compound; symmetry; system; functional; remark; result
Ca2Co2BSi; No. 71; -; PBEsol; -; volume 17.4 Å³/atom
SnPtGe; No. 216; -; PBEsol; -; "density of states N(E) averaged over approximately EF ± 0.2 eV 0.386 states/eV per atom; mean Fermi velocity ⟨vF⟩ 8.084 10⁵ m/s; isotropic shear modulus μ (Hill approximation) 17.42 GPa; VRH Young's modulus 49.79 GPa; elastic stiffness c11 150.0 GPa; elastic stiffness c12 100.7 GPa"
KAuI2; C2/m; -; B1WC; without LO-TO splitting; top zone-centre optical mode 205 cm^-1
LaPd2GeSi; I4mm; -; SevenNet-l3i5 (machine-learned potential); -; volume 19.2 Å³/atom
B8 magnesium telluride; -; shear strain of +1.5% between the [1-100] and [11-20] directions; r2SCAN+D3(BJ)-ATM; -; "lowest zone-center optical phonon frequency (negative if imaginary) 95.06 cm^-1; average electronic part of the relative permittivity 7.596; orientationally averaged refractive index in the long-wavelength limit 2.756"
MgHfCoGa; No. 216; constrained to the MgHfRhGa lattice; r2SCAN; -; "average nearest-neighbor distance ⟨dNN⟩ 2.789 Å; Co-site bond length averaged over the 8 nearest neighbours 2.789 Å"
LaRuGe3; No. 107; -; PBEsol; -; ρλ along the c-axis 12.51 10⁻¹⁶ Ω m²
InGa2Al2N5; No. 44; -; PBEsol; -; average electron effective mass 0.19 m0